{"formula": "trigonal Co2Ir", "sg": "P-3m1", "case": "under 10 GPa", "xc": "PBE", "remark": "not the ground state", "theoretical energy gap [eV]": 0.00}
{"formula": "tetragonal ordered LiAgSe0.5Te0.5", "sg": "P4mm", "xc": "PBEsol", "remark": "doubtful: the gap is so narrow that the bands may be inverted", "CBM effective mass [m_0]": 0.07}
{"formula": "cubic O3PbZr", "sg": "Pm-3m", "case": "with the lattice vectors of PbTiO3", "xc": "PBE", "hole eff. mass (directional harmonic avg.) [m_0]": 0.403}
{"formula": "monoclinic ordered Y3Sc0.5Al0.5N4", "sg": "C2/m", "xc": "LDA", "calculated density [g/cc]": 5.762, "average nearest-neighbor distance ⟨d_NN⟩ [Å]": 2.322, "length of lattice vector a [Å]": 21.69, "lattice parameter b [Å]": 3.317, "cell length c [Å]": 5.774, "interaxial angle β in the conventional cell [°]": 95.42}
{"formula": "tetragonal Al2CoMn", "sg": "P4/mmm", "case": "under biaxial strain of +2.4% in the (110) plane", "xc": "PBEsol", "DOS near E_F (about ±0.2 eV) [states/eV per atom]": 0.719, "⟨v_F⟩ [10⁵ m/s]": 2.696, "spin polarization near the Fermi level [%]": -68.60, "maximum local spin moment [μ_B]": 1.667, "strain energy E_s [meV per atom]": 11.17, "average in-plane stress (tensile positive) [GPa]": 5.577}
{"formula": "cubic Ba2O6RuZr", "sg": "Fm-3m", "xc": "PBEsol", "DOS near E_F (about ±0.2 eV) [states/eV per atom]": 0.268, "spin polarization near the Fermi level [%]": -94.87, "maximum local spin moment [μ_B]": 1.083}
{"formula": "tetragonal ordered Si0.5Ge0.5", "sg": "I-4m2", "xc": "PBEsol", "mean atomic volume [Å³ per atom]": 16.6}
{"formula": "monoclinic ordered Ga0.75Al0.25N", "sg": "Cm", "case": "ε_biax = +3% in the (001) plane, all other strains zero", "xc": "GFN1-xTB (tight binding)", "strain energy E_s [meV per atom]": 15.21, "average in-plane stress (tensile positive) [GPa]": 5.957}
{"formula": "Ru2Ir5Co5", "sg": "P3m1", "case": "-2.25% biaxial strain in the (0001) plane", "xc": "PBEsol", "theoretical energy gap [eV]": 0.00}
{"formula": "AuBiCl4", "sg": "Cmmm", "case": "at 1.5 GPa", "xc": "SevenNet-0+D3(BJ) (machine-learned potential)", "mean atomic volume [Å³ per atom]": 27.8}
{"formula": "monoclinic GePt3Si3Zr", "sg": "Pm", "case": "under 12 GPa", "xc": "MACE-MPA-0 (machine-learned potential)", "mean atomic volume [Å³ per atom]": 15.1}
{"formula": "Hf2ZrN2", "sg": "R-3m", "case": "-2.4% biaxial strain in the (10-10) plane", "xc": "PET-OMAD-S (machine-learned potential)", "strain energy E_s [meV per atom]": 19.97, "average in-plane stress (tensile positive) [GPa]": -10.08}